DFT results

When ordered Hg0.25Zn0.5Cd0.25S0.25Se0.75 [#8] (+1.5% biaxial strain in the (001) plane) is calculated with DFT-PBEsol, the energy relative to the unstrained cell is 2.525 meV/atom and the mean in-plane stress, positive in tension is 1.100 GPa.

When AuCa2N [#160] is calculated with r²SCAN+rVV10, the calculated smallest direct gap is 0.953 eV.

We ran DFT (LDA) on LiN3 [C2/m] and found that its volume is 10 Å³/atom.

We ran DFT-PBEsol on ordered Na0.5Li1.5BeTe2 [#8] and found that its mean electron mass is 0.74 m_e.